{"compound": "MnCmSe3", "space_group": "Cmcm", "method": "r2SCAN", "ΔH_f (incl. SOC) [eV per atom]": -1.382, "N(E_F) including spin-orbit coupling [per eV per atom]": 0.27}
{"compound": "BaCm(PO4)2", "space_group": "C2/c", "method": "r2SCAN", "ΔH_f (incl. SOC) [eV per atom]": -2.899, "N(E_F) including spin-orbit coupling [per eV per atom]": 0.44}
{"compound": "Cm3AsS2", "space_group": "Immm", "method": "r2SCAN", "ΔH_f (incl. SOC) [eV per atom]": -1.962, "N(E_F) including spin-orbit coupling [per eV per atom]": 0.45}
{"compound": "Rh2Cm2O7", "space_group": "Fd-3m", "method": "r2SCAN", "ΔH_f (incl. SOC) [eV per atom]": -2.147, "N(E_F) including spin-orbit coupling [per eV per atom]": 0.31}
{"compound": "CmFe2AsN", "space_group": "Cmcm", "method": "r2SCAN", "ΔH_f (incl. SOC) [eV per atom]": -0.712, "N(E_F) including spin-orbit coupling [per eV per atom]": 0.40}
{"compound": "Cm6ZrO12", "space_group": "R-3", "method": "r2SCAN", "ΔH_f (incl. SOC) [eV per atom]": -3.448, "N(E_F) including spin-orbit coupling [per eV per atom]": 0.47}
{"compound": "CsCmO3", "space_group": "Pm-3m", "method": "r2SCAN", "ΔH_f (incl. SOC) [eV per atom]": -2.257, "N(E_F) including spin-orbit coupling [per eV per atom]": 0.70}
{"compound": "Rb2CmNb2O7", "space_group": "Cmcm", "method": "r2SCAN", "ΔH_f (incl. SOC) [eV per atom]": -2.824, "N(E_F) including spin-orbit coupling [per eV per atom]": 0.08}